First-principles data

Q: What does PBEsol give for SrCaNBr (P63mc)?
A: The static dielectric constant ε_0 is 15.

Q: What does r2SCAN+D3(BJ)-ATM give for orthorhombic AlO (Immm, #71)?
A: The static dielectric constant ε_0 is 9.

Task: estimate the PBEsol result for tetragonal ScOBr (P4/nmm, #129).
Answer: static dielectric constant ε_0 26

Q: What does PBEsol give for Rb2NaAlH6 (Fm-3m)?
A: The static dielectric constant ε_0 is 8.

Q: What does PBEsol give for rhombohedral Cs2TaNbO6 (R3m, #160)?
A: The static dielectric constant ε_0 is 16.

Q: What does r2SCAN+D4 give for Ga4Al2P3As3 (P-4m2) (+4.5% uniaxial strain along [100]) (remark: doubtful)?
A: The static dielectric constant ε_0 is 12.

Task: estimate the PBEsol result for trigonal MgBeZn2O4 (P3m1, #156).
Answer: static dielectric constant ε_0 15

Q: What does PBEsol give for γ-TeO2 ([010]–[001] shear strain: +1.5%)?
A: The static dielectric constant ε_0 is 17.
In experiments on unstrained TeO2 (paratellurite, P41212), the static permittivity is 23.44 (single crystal, 300 K).

Task: estimate the r2SCAN result for hexagonal AlGa3O4F4 (P-6m2, #187).
Answer: static dielectric constant ε_0 10

Task: estimate the PBEsol result for CsTiO6I (P312).
Answer: static dielectric constant ε_0 10

Q: What does PBEsol give for monoclinic KSePS (Cc, #9)?
A: The static dielectric constant ε_0 is 8.

Task: estimate the PBEsol result for monoclinic Mg4Se3Te (Cm, #8) (ε_[010] = -0.5%, uniaxial).
Answer: static dielectric constant ε_0 8